First-principles data

Lu4Sc2IrO12 [P1] was studied in optB88-vdW (remark: doubtful: it includes the strain energy of another functional's geometry), where its mixing energy relative to Sc6IrO12 and Lu6IrO12 in the R-3 structure equals 5.202 meV atom⁻¹.